[r2SCAN with HSE06 band edges] orthorhombic NaW2O5(AsO4) (P212121, orthorhombic), Mg_{Na} defect (remark: further charges may be stable): number of unpaired electrons (q = +1) = 0.00, number of unpaired electrons (q = 0) = 1
[r2SCAN with HSE06 band edges] Cu2GaAlSe2S2 (C2), N on S's site (remark: further charges may be stable): number of unpaired electrons (q = 0) = 1, number of unpaired electrons (q = -1) = 0.00
[r2SCAN with HSE06 band edges] monoclinic Li3SbO4 (P2/c, monoclinic), Si_{Sb} defect: number of unpaired electrons (q = +1) = 0.00, number of unpaired electrons (q = 0) = 1, number of unpaired electrons (q = -1) = 0.00
[r2SCAN with HSE06 band edges] tetragonal AgZnAsO4 (I-4, tetragonal), Li_{Zn} defect (remark: further charges may be stable): number of unpaired electrons (q = 0) = 1, number of unpaired electrons (q = -1) = 0.00
[r2SCAN with HSE06 band edges] α-Mg2V2O7, Va_{Mg} defect, 4e (0.31, 0.11, 0.18): number of unpaired electrons (q = +3) = 1, number of unpaired electrons (q = +2) = 0.00, number of unpaired electrons (q = +1) = 1, number of unpaired electrons (q = 0) = 0.00, number of unpaired electrons (q = -2) = 0.00
[r2SCAN+rVV10 with HSE06 band edges] BaAgSb (P63/mmc), Mn on Ag's site: number of unpaired electrons (q = +1) = 5, number of unpaired electrons (q = 0) = 4
[r2SCAN+rVV10 with HSE06 band edges] K6Na3GaSb4 (P63/mmc), Sb vacancy, site 2a at 0 0 0 (remark: further charges may be stable): number of unpaired electrons (q = +3) = 0.00, number of unpaired electrons (q = +2) = 1, number of unpaired electrons (q = +1) = 0.00
[r2SCAN+rVV10 with HSE06 band edges] AgAlTeSe (I212121), Se vacancy: number of unpaired electrons (q = +2) = 0.00, number of unpaired electrons (q = 0) = 0.00, number of unpaired electrons (q = -1) = 1